Relaxed structures from a DFT study of the reaction Si3H8* → SiH3SiH2* + SiH3* on Si-terminated IrSi(011) (axes b < a < c) precovered with 2.5 CH2CHCH2 per nm²

They can include metastable forms and reference structures, such as a clean host or a free molecule. Learned potentials proposed many of the starting structures, and made any amorphous part.

A slab (C12H20Ir48Si48), relaxed in rev-vdW-DF2 with the first 48 atoms held:
128
Lattice="13.176 0 0 -5.5698 11.9409 0 0 0 25" pbc="T T F"
Si 6.923 2.416 6
Si -0.296 2.818 6
Si 2.237 5.401 6
Si 8.194 5.803 6
Si -2.449 8.386 6
Si 3.507 8.788 6
Si 6.04 11.371 6
Si -1.179 11.774 6
Ir 0.398 0.6 6.788
Ir 4.62 2.107 6.788
Ir 8.888 3.585 6.788
Ir -0.066 5.092 6.788
Ir 4.201 6.571 6.788
Ir 8.423 8.078 6.788
Ir -0.485 9.556 6.788
Ir 3.737 11.063 6.788
Ir 6.696 0.194 7.05
Ir 10.963 1.672 7.05
Ir 2.009 3.179 7.05
Ir 6.277 4.657 7.05
Ir -2.677 6.164 7.05
Ir 1.59 7.643 7.05
Ir 5.812 9.15 7.05
Ir -3.096 10.628 7.05
Si 2.703 0.961 7.837
Si 8.66 1.364 7.837
Si 11.193 3.947 7.837
Si 3.973 4.349 7.837
Si 6.506 6.932 7.837
Si -0.713 7.334 7.837
Si 1.82 9.917 7.837
Si 7.777 10.319 7.837
Si 12.434 0.724 8.916
Si 5.215 1.126 8.916
Si 7.747 3.709 8.916
Si 0.528 4.111 8.916
Si 3.061 6.694 8.916
Si 9.018 7.096 8.916
Si -1.625 9.68 8.916
Si 4.331 10.082 8.916
Ir 10.131 0.415 9.704
Ir 1.222 1.894 9.704
Ir 5.444 3.401 9.704
Ir 9.712 4.879 9.704
Ir 0.758 6.386 9.704
Ir 5.025 7.864 9.704
Ir -3.929 9.371 9.704
Ir 0.339 10.849 9.704
Ir 7.522 1.529 9.939
Ir -1.364 2.962 9.873
Ir 2.818 4.482 9.922
Ir 7.11 5.941 9.889
Ir -1.863 7.457 9.882
Ir 6.628 10.443 9.919
Ir -2.263 11.906 9.887
Ir 2.446 8.972 10.012
Si 3.479 2.264 10.692
Si 9.543 2.644 10.672
Si -1.181 5.245 10.677
Si 4.832 5.616 10.669
Si 7.301 8.221 10.693
Si 0.152 8.582 10.715
Si 2.625 11.261 10.684
Si -4.548 11.596 10.675
Si -3.322 8.313 11.846
Si 0.084 1.98 11.894
Si 5.979 2.35 11.872
Si 8.531 4.958 11.911
Si 1.311 5.422 11.91
Si 3.861 7.939 11.887
Si -0.832 10.917 11.896
Si 5.138 11.35 11.885
Ir 6.776 0.118 12.441
Ir 10.896 1.741 12.436
Ir -2.609 6.099 12.448
Ir 6.19 4.69 12.472
Ir -3.158 10.662 12.471
Ir 8.205 2.675 12.646
Ir 2.065 3.179 12.563
Ir 3.591 5.696 12.633
Ir -1.098 8.676 12.649
Ir 5.846 9.126 12.559
Ir 4.085 1.177 12.652
Ir -0.59 4.173 12.663
Ir 7.889 7.166 12.698
Ir 1.543 7.7 12.666
Ir 7.406 11.679 12.663
Ir 3.239 10.111 12.773
Si 8.178 9.442 13.341
Si 8.997 0.553 13.511
Si 1.799 0.88 13.532
Si 4.347 3.473 13.541
Si 10.318 3.866 13.505
Si 5.582 6.796 13.54
Si -0.446 6.451 13.562
Si 0.86 9.907 13.572
C 5.394 9.113 14.736
C 2.115 3.105 14.812
C 4.104 9.852 14.781
C 8.476 2.71 14.883
C 1.308 7.762 14.912
H 7.448 3.013 15.12
H 1.387 3.88 15.075
C 1.645 1.71 15.229
C 9.522 3.746 15.23
C 5.393 7.657 15.221
H 6.2 9.699 15.193
C 8.791 1.267 15.275
C 3.536 3.476 15.264
C 0.316 6.662 15.286
H 2.328 7.543 15.252
C 0.848 9.179 15.322
H 3.311 9.277 15.268
H 4.22 10.822 15.282
H 0.581 1.712 15.519
H 9.074 4.726 15.457
H 0.833 5.729 15.562
H 3.577 4.49 15.697
H 7.931 0.786 15.768
H 4.491 7.389 15.794
H 6.276 7.445 15.845
H -0.161 9.174 15.759
H 9.683 1.186 15.915
H 2.237 1.26 16.041
H 3.962 2.762 15.986
H 10.203 3.452 16.044
H 1.531 9.663 16.038
H -0.372 6.937 16.101
